First-principles data

We ran optB86b-vdW on a bilayer of HfSSe (S-Hf-Se from the bottom) in AbC CaB stacking (stacking listed bottom to top, anions in uppercase) (remark: not checked against measurements; sensitive to the choice of valence shells) and found that its energy relative to AbC AbC stacking is 79.10 meV per unit cell and its interlayer spacing between the facing atomic planes is 3.568 Å.
We ran HSE06-D3(BJ) on r²SCAN+rVV10 geometries on a parallel bilayer of CdI2-type ZnBr2 on ZrSe2 midway between AbC AbC and AbC BcA stacking (bottom-up stacking notation, uppercase anions, strained into a commensurate 1×1 cell) (remark: not checked against measurements; sensitive to the layer spacing, which this method didn't relax) and found that its energy relative to AbC AbC stacking is 25.83 meV per unit cell.